{"formula": "underdense amorphous InGaZnO4 of density 4.75 g/cm³", "case": "O atom (bonded to 1 In, 1 Ga and 1 Zn; 2.95 Å from the defect) at interstitial H (charge -1; as H on metal; nearest metals In at 1.8 Å, Ga at 2.7 Å, Zn at 2.8 Å, Ga at 3.1 Å and In at 3.3 Å)", "xc": "DFT-r2SCAN", "remark": "such values missed their lab check; a learned potential made the glass; usually not the lowest form at this charge", "¹⁷O quadrupolar coupling constant C_Q [MHz]": 5.79, "EFG asymmetry parameter η": 0.48}
{"formula": "transition state in the aqueous cleavage of the Zr-O bond of Zr(OH)2F-OZr(OH)3 (a cluster model of ZrO2) by OH⁻", "case": "3 further explicit waters, etchant at 1 mol/L, hydrolysis; at this point: Zr-O breaks", "xc": "ωB97M-V/SMD//B3LYP-D4", "Zr–O(leaving group) Wiberg bond index": 0.07, "central Zr atomic charge (IAO) [e]": 1.77, "intrinsic atomic orbital (IAO) charge of the departing oxygen [e]": -0.87}
{"formula": "bare W(110)", "case": "bis(ethylbenzene)molybdenum adsorbed on a full inhibitor layer of ethanol (bound by EtOH → C2H5O* + ½ H2; 6.7 per nm²), less one molecule per cell,, 1.48 nm² cell, gas at 10 Pa", "xc": "transition-state theory on r²SCAN+rVV10", "remark": "not checked against measurements; a better pose may have been missed; the reference layer relaxed to a lower form; with estimated vibrations", "log10(equilibrium coverage) of the molecularly adsorbed species at 250 °C, as a fraction of sites and with reactions neglected": -10.5}
{"formula": "pristine am-Al2O3 surface", "case": "Cl atom (bonded to Al of the surface) of reacted HfCl4 (split into Cl3Hf (on Al and O) and Cl (on Al)), adsorption density 0.90 nm⁻²", "xc": "r²SCAN on r²SCAN+rVV10 geometries", "remark": "one small patch, and a learned potential made the glass; other products may be lower", "net Bader charge of the chlorine atom in the ground state [e]": -0.81, "Bader charge of Cl with the core hole (hole charge included) [e]": -0.01, "gain in QTAIM electron population of the adsorbate due to the core hole (exaggerates the charge transfer)": 0.13}
{"formula": "reaction H2* + I* → HI* + H* on Cu(111)", "xc": "optB88-vdW//rev-vdW-DF2", "remark": "not checked against measurements", "energy of reaction with all species adsorbed separately [eV]": 1.27}
{"formula": "amorphous oxide with a metal composition of In:Ga:Zn = 2:1:3", "case": "In atom (neighbours O at 2.15, 2.20, 2.20 and 2.30 Å; nearest metal Zn at 2.64 Å; 3.83 Å from the defect) with the most spin in its sphere at an O vacancy (charge +1; the missing O was bonded to 3 In and 1 Zn; nearest metals In at 2.3 Å, In at 2.4 Å, Zn at 2.5 Å, In at 2.8 Å and Ga at 3.0 Å)", "xc": "LAK on r²SCAN geometries", "remark": "not checked against measurements; a learned potential made the glass; the isotropic part lacks core polarization; this form is never the stable one in HSE06", "isotropic hyperfine constant A_iso of ¹¹⁵In [MHz]": 4999, "principal hyperfine parameter A_ii of ¹¹⁵In (smallest in magnitude) [MHz]": 4885, "¹¹⁵In hyperfine interaction along the principal axis of second-strongest coupling [MHz]": 4885, "strongest principal hyperfine coupling to the indium-115 nucleus [MHz]": 5227}
{"formula": "the gas-phase reaction Ge(vinyl)4 → Ge(vinyl)3 + vinyl", "xc": "a collision-limit estimate on ωB97M-V//PBE0-D3(BJ)", "remark": "not checked against measurements", "upper limit of log10 k∞ (k∞ in s⁻¹) at 200 °C": -20.1, "upper limit of log10 k∞ (k∞ in s⁻¹) at 300 °C": -13.2, "upper limit of log10 k∞ (k∞ in s⁻¹) at 400 °C": -8.3}
{"formula": "alpha-quartz SiO2", "sg": "P3221", "case": "Al on Si's site next to C on Si's site, charge +1, spin 1, about C1 symmetry, nucleus: O with 1 Si at 1.61 Å and 1 Al at 1.69 Å, 3.37 Å from the atom with the most spin", "xc": "r²SCAN on HSE06 geometries", "remark": "in a test radical the isotropic part was over 25% off the all-electron value", "¹⁷O Fermi contact term [MHz]": -9.95, "b(¹⁷O) in A∥ = a + 2b [MHz]": -10.1}
{"formula": "a 3-atom Ir cluster on bare α-MoO3(010)", "case": "lowest form found, unreacted with the surface", "xc": "rev-vdW-DF2", "remark": "the same calculation in r2SCAN+rVV10 missed its lab check", "energy gain per atom on clustering of isolated adatoms (positive if clustering is favourable) [eV]": 0.47, "excess energy per atom relative to the bulk metal [eV]": 2.69, "binding energy per atom relative to free atoms (positive = bound) [eV]": 5.02}
{"formula": "first intermediate in the aqueous cleavage of the Ge-Si bond of Ge(SiH3)(OH)2-SiH3 (a cluster model of SiGe) by water (helped by ethylenediamine)", "case": "3 further explicit waters, etchant at 1 mol/L, associative path; at this point: adduct", "xc": "ωB97M-V/SMD//B3LYP-D4", "Ge–Si(leaving group) Wiberg bond index": 0.93, "central Ge atomic charge (IAO) [e]": 0.87, "intrinsic atomic orbital (IAO) charge of the departing silicon [e]": 0.37}
{"formula": "amorphous HfO2 with 6.7 OH per nm²", "case": "reaction O-H* + BuCHCH2 → O-(BuCHCH2·H)* (BuCHCH2 = 1-hexene), 1.19 nm² cell", "xc": "r²SCAN+rVV10", "remark": "one patch of a glass that a learned potential made", "d_TS(H–C) of the bond formed in the reaction [angstrom]": 1.29, "d_TS(C–O) of the bond formed in the reaction [angstrom]": 2.05, "O–H separation at the saddle point for the bond that breaks [angstrom]": 1.30, "lower bound on ν_imag of the transition state [1/cm]": 882, "ΔE_ZPE of the transition state with respect to the isolated reactants [eV]": -0.02}
{"formula": "gas-phase reaction e + GeCl2 → GeCl + Cl⁺ + 2e", "xc": "PBE0-D3(BJ)//ωB97X-D3(BJ)", "remark": "not checked against measurements", "E_th (thermochemical, 0 K) [eV]": 17.04}
{"formula": "AlN (wurtzite), Sc content 41.7% of cation sites", "case": "(0001) layer biaxially strained by -2%, one quasi-random Al28Sc20N48 structure, one polar domain", "xc": "DFT-r2SCAN", "remark": "not checked against measurements", "elastic tensor component C11 [GPa]": 311, "elastic tensor component C12 [GPa]": 157, "elastic tensor component C13 [GPa]": 138, "elastic tensor component C33 [GPa]": 234, "elastic tensor component C44 [GPa]": 84}
{"formula": "In3AlAs4", "sg": "P-43m", "case": "Na-for-Al substitution, ordered alloy", "xc": "r²SCAN+rVV10 with HSE06 band edges + a polaron self-interaction correction", "remark": "spin-orbit coupling matters here, and is left out; not converged with the cell's size; may be too deep; a charge may not be stable", "E(-1/-2) - E_VBM [eV]": 0.61, "E_CBM - E(-1/-2) [eV]": 0.43}
{"formula": "interfacial hydrogen interstitial in coincidence-matched C54-TiSi2(001)/TiN(111) with the TiN slab terminated by Ti", "case": "most stable site, one solute atom per 1.38 nm², matched at 7:19 surface cells, rotated by 4.2°, TiN strained by -3.1% and -3.6%, with a the shortest axis and c the longest", "xc": "DFT-r2SCAN", "remark": "an idealized interface, with no sites tried inside the TiN; may not be fully relaxed; the host has moments that may be an artifact; the interface was relaxed in a higher electronic state", "closest H-Ti separation at the solute atom [angstrom]": 1.87, "closest H-Si separation at the solute atom [angstrom]": 2.45, "closest H-N separation at the solute atom [angstrom]": 2.58, "H solute charge from Bader analysis [e]": -0.70, "Voronoi volume of the H solute [Å^3]": 9.1}
{"formula": "Rh", "sg": "Fm-3m", "case": "free-standing 3.04 nm thick (100) film, 16 atomic layers", "xc": "PBEsol on rescaled r²SCAN geometries", "remark": "not checked against measurements", "excess energy with respect to bulk at 0 K [eV per atom]": 0.156, "(E − E_bulk)/A at 0 K (A the nominal surface area) [J/m^2]": 2.79}
{"formula": "4H-SiC", "sg": "P63mc", "case": "O on C's site next to O on C's site, 4H polytype, charge +1, spin 1/2, on the hexagonal site of C and the hexagonal site of C, about C1 symmetry, nucleus: O with 3 Si at 1.81 to 1.87 Å, part of the defect, 3.91 Å from the atom with the most spin", "xc": "PBEsol on HSE06 geometries", "remark": "this charge is never the stable one", "¹⁷O Fermi contact term [MHz]": -0.59, "b(¹⁷O) in A∥ = a + 2b [MHz]": -0.75, "¹⁷O nuclear quadrupole coupling e²Qq/h [MHz]": 6.27, "∫(ρ↑ − ρ↓) dV over the atom's Voronoi cell [electrons]": 0.006}
{"formula": "amorphous In-Ga-Zn oxide (In:Ga:Zn = 5:1:6)", "case": "Zn atom (bonded to 4 O at 1.95 to 2.04 Å) (the lower in coupling of 2 such), defect-free, quenched sample 4", "xc": "HSE06 on r²SCAN geometries", "remark": "such values missed their lab check; a learned potential made the glass", "nuclear quadrupole coupling constant C_Q of ⁶⁷Zn [MHz]": 10.4}
{"formula": "surface reaction HCO_ads → CO_ads + H_ads on RhAl(110), Al/Rh termination", "xc": "harmonic transition-state theory on r²SCAN+rVV10//rev-vdW-DF2", "remark": "the same calculation in rev-vdW-DF2 missed its lab check on barriers", "log10 k_fwd (s⁻¹) at 200 °C": 7.1, "log10 k_fwd (s⁻¹) at 300 °C": 8.1, "log10 k_fwd (s⁻¹) at 400 °C": 8.9, "log10 of the reverse rate coefficient in s⁻¹ per surface site at 300 °C, for unit coverages of the reacting species": -3.6}
{"formula": "rock salt Al0.67Sc0.33N with Be on 12.5% of the cation sites and compensating vacancies on 4.17% of the N sites", "case": "stress-free, one quasi-random Al26Sc16Be6N46 cell", "xc": "DFT-r2SCAN", "remark": "the same calculation in HSE06 missed its lab check", "calculated bandgap energy (counting any defect levels) [eV]": 2.01}
{"formula": "amorphous In-Ga-Zn oxide (In:Ga:Zn = 1:1:4)", "case": "O atom (bonded to 2 In and 2 Zn; 3.98 Å from the defect) at interstitial H (charge -1; as H on metal; nearest metals Ga at 1.6 Å, Zn at 2.6 Å, Zn at 2.9 Å, Zn at 3.0 Å and Zn at 3.0 Å)", "xc": "DFT-r2SCAN", "remark": "not checked against measurements; a learned potential made the glass; usually not the lowest form at this charge; without the cell's charged background, about 0.2 eV higher per unit of positive charge; with the core hole its sign may differ", "initial-state contribution to the O 1s binding energy shift from the average over O atoms in the defect-free film [eV]": -0.39, "initial-state oxygen 1s core-electron binding energy minus that of the same atom without the defect [eV]": -0.17}
{"formula": "diamond cubic Si", "case": "defect pair of a Sn substitutional and interstitial N, 0 charge state, S = 1/2, symmetry close to Cs", "xc": "DFT-HSE06", "remark": "sensitive to the k-mesh", "summed spin population Σρ(N) [electrons]": 0.01, "summed spin population Σρ(Si) [electrons]": 0.95, "summed spin population Σρ(Sn) [electrons]": 0.04}
{"formula": "bare ruthenium(0001)", "case": "reaction SiMe3Cl → SiMe3* + Cl* (SiMe3Cl = chlorotrimethylsilane), 1.01 nm² surface unit cell", "xc": "RPBE//r²SCAN+rVV10", "remark": "not checked against measurements", "reaction energy before product desorption, relative to the separated reactants, with the surface annealed [eV]": -0.17}
{"formula": "HfZrO4", "sg": "Pc", "case": "N on O's site, polar orthorhombic phase, Hf and Zr in alternate (001) planes, charge -1, on the O site with 2 Hf at 2.12 to 2.24 Å and 2 Zr at 2.15 to 2.26 Å", "xc": "DFT-r2SCAN", "remark": "such values missed their lab check, which had only other elements; the frozen core may make Hf's shifts 10 to 20% too large", "Hf 4f initial-state CLS (binding-energy scale, perfect-crystal reference) of one atom at a distance of 2.1 Å from the defect centre [eV]": -0.45, "Hf 4f initial-state CLS (binding-energy scale, perfect-crystal reference) of one atom at a distance of 2.2 Å from the defect centre [eV]": -0.36}
{"formula": "the gas-phase dissociation InEtCl → InEt + Cl", "xc": "B2GP-PLYP-D3(BJ)//ωB97X-D3(BJ)", "remark": "not checked against measurements", "bond dissociation energy (BDE) at 0 K [eV]": 2.84}
{"formula": "AlN(0001) with NH2 (θ = 3/4) and NH3 (θ = 1/4) coadsorbed on separate top-layer Al atoms", "case": "C atom (in CHO2, which has no bond to the surface; bonded to H and 2 O) of reacted HCOOH (split into CHO2 (with no bond to the surface) and H (on N)), adsorption density 1.00 nm⁻²", "xc": "PBEsol ΔSCF on r²SCAN+rVV10 geometries", "remark": "its lab check passed, but had no case like this; the slab has an unscreened polarization field; the slab's own field lowers the top's lines by roughly 0.55 eV against the substrate's; other products may be lower", "C 1s BE (vs. E_vac of the adsorbate-free surface, one-point calibration to experiment) [eV]": 291.54}
{"formula": "aqueous cleavage of the Si-O bond of Si(CH3)3-OSi(OH)3 (a cluster model of a silylated oxide or low-k film) by HCl", "case": "direct mechanism with no adduct intermediate, 3 additional explicit waters, preformed etchant complex at 1 mol/L", "xc": "ωB97M-V/SMD//B3LYP-D4", "remark": "this method missed its lab check; the change with temperature is unreliable", "Gibbs free energy of activation ΔG‡ at 80 °C for the greatest climb from the reactants or any previously reached minimum [kJ/mol]": 105.3, "decadic logarithm of the Eyring–Polanyi rate per bond in s⁻¹ at 80 °C with the pre-formed etchant complex at 1 mol dm⁻³": -2.7}
{"formula": "a-SiC:H with 42 at.% H (modeled as Si40C44H60)", "case": "one NH3 molecule, lowest-energy interstitial site of one cell, centre 1.76 Å from the nearest pristine host atom, shortest nonbonded contact H···H 1.82 Å", "xc": "r²SCAN on r²SCAN+rVV10 geometries", "remark": "not checked against measurements; the glass is a bond-switching model", "energy of solution from the gas phase (negative if energetically favourable) [eV]": -0.14}
{"formula": "gas-phase dissociative ionization e⁻ + CoCp(CO)(PH3) → CoCp(CO)⁺ + PH3 + 2 e⁻", "xc": "ωB97M-V//ωB97X-D3(BJ)", "remark": "not checked against measurements; the double hybrid and the other functionals disagree; a ground state's spin is unsure", "E_th (thermochemical, 0 K) [eV]": 7.90}
{"formula": "gaseous RuOI2", "case": "name: diiodooxoruthenium", "xc": "ωB97M-V//ωB97X-D3(BJ)", "remark": "not checked against measurements; a ground state's spin is unsure", "IE_v [eV]": 9.04, "adiabatic IP [eV]": 9.05, "EA_adiab [eV]": 3.31}
{"formula": "pair of neutral Cl and Cs atoms in vacuum", "case": "lowest electronic state found, classical scattering, repulsive part of the potential, vs. center-of-mass energy", "xc": "scalar-relativistic MP2", "remark": "not checked against measurements", "momentum-transfer cross section at 100 eV [Å²]": 4.99, "momentum-transfer cross section at 300 eV [Å²]": 2.93, "momentum-transfer cross section at 1000 eV [Å²]": 1.42, "momentum-transfer cross section at 3000 eV [Å²]": 0.682}
{"formula": "wurtzite AlN with Sc on 33.3% of the cation sites", "case": "(0001) film at +3% biaxial strain, one quasi-random Al32Sc16N48 cell", "xc": "DFT-r2SCAN", "remark": "not checked against measurements", "longitudinal wave velocity along the c axis at constant electric displacement [km s⁻¹]": 8.39}